Simulation summary

a bilayer of GaSe-type GaInSe2 (Se-Ga-In-Se from the bottom) with its upper layer shifted 5/6 of the cell's long diagonal from AbbA AbbA stacking, sites lettered from the bottom, anions in capitals, AbbA BccB is at 1/3; r2SCAN+rVV10 (remark: not checked against measurements); relative energy with respect to AbbA BccB stacking: 48.66 meV per unit cell; distance from the top atomic plane of the lower layer to the bottom atomic plane of the upper layer: 3.610 Å; electrostatic potential of the top vacuum region relative to the bottom one: -469.4 mV
double-layer GaS with no interlayer rotation at the halfway point of the slip between AbbA BccB and AbbA CaaC stacking orders, ε_xx = ε_yy = +2%, atomic planes listed from the bottom, A/B/C for anions and a/b/c for cations; HSE06-D3(BJ) on r2SCAN+rVV10 geometries (remark: not checked against measurements; sensitive to the layer spacing, which this method didn't relax); relative energy with respect to AbbA BccB stacking: 19.71 meV per unit cell
bilayer of GaSe-type GaInS2 (S-In-Ga-S from the bottom) on GaSe in AbbA AbbA stacking, stacking written from the bottom layer up, anion sites capitalized, lattice mismatch fully accommodated by strain; LDA (remark: not checked against measurements); relative energy with respect to AbbA BccB stacking: 57.38 meV per unit cell; distance from the top atomic plane of the lower layer to the bottom atomic plane of the upper layer: 3.703 Å; electrostatic potential of the top vacuum region relative to the bottom one: 298.4 mV
bilayer of GaSe-type In2SeTe (Se-In-In-Te from the bottom) with its upper layer shifted 1/6 of the cell's long diagonal from AbbA AbbA stacking, sites lettered from the bottom, anions in capitals, AbbA BccB is at 1/3; r2SCAN+rVV10 (remark: not checked against measurements); relative energy with respect to AbbA BccB stacking: 61.01 meV per unit cell; distance from the top atomic plane of the lower layer to the bottom atomic plane of the upper layer: 3.710 Å; electrostatic potential of the top vacuum region relative to the bottom one: 555.8 mV